Simulation summary

Calculations on Nb4Ta3C7 (R-3m) with r2SCAN meta-GGA yield a formation energy of -0.72 eV/atom.
With MACE-MPA-0+D3(BJ) (machine-learned potential), we obtain for Mg3CdHgSeTe4 (Cm) a bulk modulus of 40 GPa.
With r2SCAN meta-GGA, we obtain for a (11-20)-oriented Sn2AuRh surface (P-3m1) (10.4 Å film) a work function of 4.57 eV.
Calculations on Co-site Ti in GaCoMn2 (F-43m) (1 in 8) with PBEsol+DMFT yield a largest lasting moment of a d shell in the paramagnet of 3.293 μB and a largest instantaneous moment of a d shell of 3.514 μB.
With DFT (PBEsol), we obtain for a (10-10)-oriented Sn3IrLa3Ge2 surface (P-62m) (19.8 Å film) (remark: doubtful: the cells may differ in a second way, such as a distortion that only some of them made, so their differences needn't come from the stated change) a density of states within about 0.2 eV of the Fermi level of 0.477 states/eV per atom.
Calculations on a (100)-oriented perovskite GaLuO3 surface (5.5 Å film) with HSE06 hybrid DFT yield an electron affinity of 2.77 eV.
Experiment gives bulk As2Te3 (C2/m) a band gap of 1.0 eV (298 K). With HISS+SOC, we obtain for a two-dimensional structure of β-As2Te3 (R-3m) (2 layers) a theoretical smallest direct gap of 0.729 eV and a hole mass (harmonic mean over directions) of 0.294 m_e.
Calculations on I-site Te (site 1 of 2) in YRb2CsI6 (R3) (1 in 18) with r2SCAN+D3(BJ)-ATM (remark: doubtful: it includes the strain energy of another functional's geometry) yield a substitution energy of 2.44 eV.